Calculated properties

Crystal	Symmetry	System	Functional	Remark	on-site spring constant k_min of arsenic in the most compliant direction [eV/Å²]	As self-force constant in the principal direction of intermediate stiffness [eV/Å²]	Maximum principal value of the onsite force-constant tensor Φ_ii of the arsenic atom [eV/Å²]
w-AlN	-	arsenic in an interstitial position (As_i), charge state -1	DFT (PBEsol)	rough, as an atom is too loosely held to be harmonic	5.8	24.5	31.8
wurtzite GaN	P63mc	As on N's site, charge +1, 1 unpaired electron	DFT (PBEsol)	rough, as its electronic state depends on the k-points; sensitive to a small gap between the defect's levels	14.8	17.6	19.9